Task: estimate the r2SCAN+rVV10 result for PtGeTe4 (#12).
Answer: resistivity–mean free path product along the worst axis 31.1 ×10⁻¹⁶ Ω m²